Simulation summary

r²SCAN+rVV10 gives CsCl-type NdZn (110) on top of hexagonal Ru (10-10), fit 4 a work of separation of 3.84 J m-2, a minimum atom–atom distance between film and substrate of 2.45 Å and a work function difference (NdZn minus Ru) of -1.44 eV.
r²SCAN+rVV10 predicts that cubic PbS (100) on top of monoclinic As2Te3 (100) has a work of separation of 0.289 J m-2, a minimum atom–atom distance between film and substrate of 3.23 Å and an interface dipole potential step ΔV of -0.238 eV.
r²SCAN+rVV10 predicts that fcc Pd (110) on top of rhombohedral InGaZnO4 (11-20) (remark: this method failed a lab check: work of separation) has a work of separation of 1.87 J m-2.
r²SCAN+rVV10 gives hexagonal Hf2S (0001) on top of cubic TaN (100), fit 2 a work of separation of 4.02 J m-2, a minimum atom–atom distance between film and substrate of 2.10 Å and a work function difference (Hf2S minus TaN) of 1.42 eV.